DFT results

BaYNiO4 [P21/c] was studied in r²SCAN+U (remark: the magnetic order is undecided), where its net magnetization equals 0.14 μB/atom.

Measurements on CrO3 (Ama2) find a formation enthalpy of -1.518 eV/atom (298 K). Within r²SCAN+U+rVV10, CrO$_3$ [#40] is found to have a formation energy of -1.45 eV per atom.

Lu$_2$RuB$_6$ [#55] was studied in DFT (r2SCAN), where its modulus of elasticity in shear equals 203 GPa and its modulus of elasticity equals 466 GPa.

Within DFT (r2SCAN), V$_2$CuSn [#44] is found to have a formation energy of 0.06 eV per atom.

Within r²SCAN+rVV10, GaMoSbSe5 [P-3] is found to have a formation energy of -0.53 eV per atom.

Within DFT (r2SCAN), HfZn3 [Fm-3m] is found to have a formation energy of -0.09 eV per atom.

Na$_4$CdO$_3$ [#44] was studied in hybrid DFT (HSE06), where its computed minimum vertical gap between the valence and conduction bands equals 2.65 eV and its computed band gap in the presence of spin-orbit coupling equals 2.62 eV.

Within r²SCAN+rVV10, InVTe$_3$ [#7] is found to have a computed band gap of 0.00 eV.

CaHgSn (112) [#62] was studied in r²SCAN+rVV10, where its work function φ equals 3.92 eV.

When HfN (cubic, Fm-3m) is measured, the shear modulus is 202 GPa. When HfN (rock salt, Fm-3m) is measured, the Young's modulus is 498 GPa (orientation average from single-crystal elastic constants). Within DFT (r2SCAN), HfN [#194] is found to have a modulus of elasticity in shear of 171 GPa and a modulus of elasticity of 426 GPa.

Ti$_3$Ag$_2$Ge$_3$ [#63] was studied in DFT (r2SCAN), where its crystal density equals 7.08 g/cm3, its energy above the convex hull of competing phases equals 255 meV per atom, its cohesive energy of the solid equals 4.17 eV per atom and its N(E$_F$) equals 0.53 per eV per atom.

Bi$_3$Se$_2$S$_2$ [#12] was studied in r²SCAN+rVV10, where its atomic volume equals 29.4 Å³/atom.

Nb2FeCo [Cm] was studied in DFT (r2SCAN), where its largest local moment equals 2.84 Bohr magnetons, its magnetisation μ$_{0M}$ equals 0.22 T, its absolute DOS spin polarization at E$_F$ equals 16 % and its energy of the lowest non-ferromagnetic order relative to the ferromagnetic state equals -8 meV per magnetic atom.

Y$_2$MoO$_5$ [#2] was studied in DFT (r2SCAN), where its crystal density equals 5.66 g/cm3, its energy above the convex hull of competing phases equals 9 meV per atom and its cohesive energy of the solid equals 6.77 eV per atom.

Fe2SnGe [P4/nmm] was studied in DFT (r2SCAN) (remark: the magnetic order is undecided), where its net magnetization equals 0.00 μB/atom.

Within DFT (r2SCAN), CaIr2O5 [P21/m] is found to have a formation energy of -1.48 eV per atom.

Fe$_2$CoIr$_3$ [#65] was studied in DFT (r2SCAN), where its crystal density equals 15.71 g/cm3, its energy above the convex hull of competing phases equals 45 meV per atom, its cohesive energy of the solid equals 6.01 eV per atom and its N(E$_F$) equals 0.51 per eV per atom.

CaHf5Pd [P21/m] was studied in DFT (r2SCAN), where its atomic volume equals 22.8 Å³/atom.

NiV$_{11}$O$_{18}$ [#1] was studied in hybrid DFT (HSE06), where its net magnetization equals 0.10 μB/atom.

TiAg2 [P6/mmm] was studied in r²SCAN+D4, where its net magnetization equals 0.00 μB/atom.

Within r²SCAN+rVV10, GdSI [Pmmn] is found to have a formation energy of -2.03 eV per atom.

CoPd$_7$Ga$_4$ [#11] (double counting: fixed, bands: pbesol, kelvin: 600) was studied in PBEsol+DMFT at 600 K with a fixed double counting, paramagnetic, where its band gap of the paramagnetic state from DMFT equals 0.0 eV, its ratio of the DMFT effective mass to the band mass equals 1.82, its DMFT Sommerfeld coefficient C$_{el}$/T per formula unit equals 27.8 mJ/(mol K²), its DMFT long-time local moment along one axis in the paramagnetic state, maximum over sites equals 0.97 Bohr magnetons and its maximum root-mean-square z component of the instantaneous local moment in DMFT equals 1.64 Bohr magnetons.

Within r²SCAN+rVV10, YZrMn$_2$C$_2$ [#115] is found to have a crystal density of 5.69 g/cm3, an energy above the convex hull of competing phases of 139 meV per atom, a cohesive energy of the solid of 5.83 eV per atom and a N(E$_F$) of 0.35 per eV per atom.

RaNdAgTe$_3$ [#63] was studied in r²SCAN+rVV10 (remark: 4f moments left out), where its net magnetization equals 0.00 μB/atom.